First-principles data

compound; case; functional; remark; activation barrier in the forward direction [eV]; reverse barrier [eV]; energy change of the reaction (products minus reactants) [eV]
O vacancy near the interface of SiO2 on the (0001) and (000-1) faces of 4H-SiC; 3.5 Å into the amorphous SiO2 from interface 1, the Si face, (0001), of 4H-SiC against SiO2, total charge 0, reaction: Si-Si + H2 → Si-H + H-Si; r²SCAN+rVV10; "one path at one site in one model; not checked against measurements"; 1.69; 2.95; -1.25
a regular Si-Si bond near the interface of SiO2 on Si(001) (model 2); 1.9 Å into the Si from interface 1, total charge 0, reaction: Si-Si + H2 → Si-H + H-Si; HSE06; "one path at one site in one model; not checked against measurements"; 1.88; 2.01; -0.13